First-principles data

* GaAl3N2As2 (Cmm2): HSE06 hybrid DFT lowest zone-center optical phonon frequency (negative if imaginary) 118.3 cm^-1
* LaGaSe2 (P21): PET-OMAD-S (machine-learned potential) lowest zone-center optical phonon frequency (negative if imaginary) 24.82 cm^-1
* NaK2P (Fm-3m): DFT (PBEsol) lowest zone-center optical phonon frequency (negative if imaginary) 28.14 cm^-1
* In7P6Sb (R3m), +3% shear, axes [1-100] and [11-20]: DFT (PBEsol) lowest zone-center optical phonon frequency (negative if imaginary) 24.04 cm^-1
* BSiPN4 (R3): r²SCAN+D4 lowest zone-center optical phonon frequency (negative if imaginary) 194.1 cm^-1, one-third of the trace of the high-frequency dielectric tensor 3.551, directionally averaged long-wavelength refractive index 1.884, birefringence (ne − no) -0.018
* LaPd4Zn (Cmmm): r2SCAN meta-GGA lowest zone-center optical phonon frequency (negative if imaginary) 55.12 cm^-1
* Al5N4P (I-4m2): DFT (PBEsol) lowest zone-center optical phonon frequency (negative if imaginary) 128.2 cm^-1
* Ti4Bi2Sb5As (Amm2), -1.2% biaxial strain in the (010) plane: DFT (PBEsol) lowest zone-center optical phonon frequency (negative if imaginary) 64.55 cm^-1
* BaCuAs2 (Cmcm), in the BaPdAs2 lattice: r2SCAN meta-GGA lowest zone-center optical phonon frequency (negative if imaginary) 63.84 cm^-1
* TaVGa (Imma), -0.5% (100) biaxial strain: MACE-MPA-0 (machine-learned potential) lowest zone-center optical phonon frequency (negative if imaginary) 91.78 cm^-1
* BeO (P42/mnm), +2% uniaxial strain along [110]: DFT (PBEsol) lowest zone-center optical phonon frequency (negative if imaginary) 184.2 cm^-1
* Hf3Cu (P4/mmm): r2SCAN meta-GGA lowest zone-center optical phonon frequency (negative if imaginary) 79.65 cm^-1, e-ph resistivity at 300 K (I ∥ ab) 43.11 μΩ-cm, phonon contribution to the c-axis resistivity at 300 K 84.45 μΩ-cm, electron-phonon coupling constant λ 0.347, 300 K electron mean free path 4.229 nm
* InGa3PSb3 (Pmm2): r2SCAN meta-GGA lowest zone-center optical phonon frequency (negative if imaginary) 39.66 cm^-1
* LaPt4Al3 (R-3m), +2.25% (11-20) biaxial strain: DFT (PBEsol) lowest zone-center optical phonon frequency (negative if imaginary) 60.37 cm^-1
* Nb5Mo3 (P4/mmm), pressurized to 3 GPa: PET-OMat-S (machine-learned potential) lowest zone-center optical phonon frequency (negative if imaginary) 50.91 cm^-1
* CaHgI2 (R-3m), +1.5% (11-20) biaxial strain: DFT (PBEsol) lowest zone-center optical phonon frequency (negative if imaginary) 15.63 cm^-1, one-third of the trace of the high-frequency dielectric tensor 4.056, directionally averaged long-wavelength refractive index 2.014
* NiZnGe (Pmmm): SevenNet-0 (machine-learned potential) lowest zone-center optical phonon frequency (negative if imaginary) 47.97 cm^-1
* Rh2ZnAl (Fm-3m), ε_[001] = +1%, uniaxial: SOGGA11 lowest zone-center optical phonon frequency (negative if imaginary) 172.8 cm^-1
* LaMoN3 (Pmc21), ε_[010] = +0.8%, uniaxial: DFT (PBEsol) lowest zone-center optical phonon frequency (negative if imaginary) -120.3 cm^-1
* L12 TiIr3, +2% (111) biaxial strain: vdW-DF3-opt1 lowest zone-center optical phonon frequency (negative if imaginary) 112.0 cm^-1
* Rb2Cu2OSe (Amm2): MACE-MPA-0 (machine-learned potential) lowest zone-center optical phonon frequency (negative if imaginary) -39.58 cm^-1
* Ag8SF6 (R-3): PET-MAD-S 1.6 (machine-learned potential) lowest zone-center optical phonon frequency (negative if imaginary) 14.58 cm^-1
* BaCu2Al (R-3m), ε_[0001] = +0.75%, uniaxial: DFT-LDA lowest zone-center optical phonon frequency (negative if imaginary) 60.77 cm^-1
* CoCu8 (I4/mmm): DFT (PBEsol) lowest zone-center optical phonon frequency (negative if imaginary) 153.6 cm^-1
* PdIn (Pm-3m), +1.6% uniaxial strain along [110]: DFT-LDA lowest zone-center optical phonon frequency (negative if imaginary) 140.7 cm^-1
* Al2Ga3P4Sb (R3m): r2SCAN meta-GGA lowest zone-center optical phonon frequency (negative if imaginary) 47.78 cm^-1
* Cs2NaInBr4 (P2/m): r2SCAN meta-GGA lowest zone-center optical phonon frequency (negative if imaginary) 16.68 cm^-1, one-third of the trace of the high-frequency dielectric tensor 3.079, directionally averaged long-wavelength refractive index 1.755
* Sc3As2S (P-3m1), +1.2% biaxial strain in the (0001) plane: r2SCAN meta-GGA lowest zone-center optical phonon frequency (negative if imaginary) 115.8 cm^-1
* Sc2Sn (P63/mmc): vdW-DF-cx lowest zone-center optical phonon frequency (negative if imaginary) 69.55 cm^-1
* CsZnTlF4 (I4mm): HSE06 hybrid DFT lowest zone-center optical phonon frequency (negative if imaginary) 27.99 cm^-1
* Ga5N4As (R3m): PET-MAD-S 1.6 (machine-learned potential) lowest zone-center optical phonon frequency (negative if imaginary) 60.41 cm^-1
* Ga3AlAs3Sb (R3m): DFT (PBEsol) lowest zone-center optical phonon frequency (negative if imaginary) 41.37 cm^-1, orientation-averaged phonon thermal conductivity at 300 K 21.66 W/(m K), lattice thermal conductivity κ⊥ (normal to c) at 300 K 24.67 W/(m K), mean phonon thermal conductivity κph at 300 K, excluding phonon-isotope scattering 22.04 W/(m K)